Simulation summary

nickel antimonide Ni3Sb [Pm-3m], (111) face, 4.2 Å thin film by DFT-r2SCAN (remark: doubtful: the average over energy may be far from the value at the Fermi level itself, and can even change the other way) → density of states within about 0.2 eV of the Fermi level 1.162 states/eV per atom
BaSr2Zn intermetallic [P4/mmm] by r2SCAN+SOC (remark: doubtful: it includes the strain energy of another functional's geometry) → formation energy -0.1 eV per atom
La14InSn intermetallic [P4/mmm], neutral In_{i}, 32-site supercell, all Δμ = 0 relative to the elemental phases by DFT-HSE06 (remark: doubtful: it includes the strain energy of another functional's geometry) → formation energy -0.1 eV
AgCuSiTe4Zn [I-4] by evGW0@r2SCAN → calculated widest gap near the Fermi level 0.770 eV, calculated gap between filled and empty levels 0.770 eV
Ba2Se3 [P-1], (010) surface, 9.8 Å film by DFT-HSE06 → surface energy 0.4 J/m²
B2CoO6Tl [R-3] by DFT-HSE06 → calculated widest gap near the Fermi level 3.764 eV, calculated gap between filled and empty levels 3.764 eV
TiTaMnIr, (110) film, about 9 Å thick, with Co for the outermost Ir by DFT-r2SCAN (remark: doubtful) → density of states within about 0.2 eV of the Fermi level 0.587 states/eV per atom, spin polarisation near the Fermi level -45.18 %, largest spin moment on one atom 2.606 μB
beta-CoHO2, neutral V_{O}, 64-atom host supercell by B1WC → calculated widest gap near the Fermi level 2.734 eV, calculated gap between filled and empty levels 2.734 eV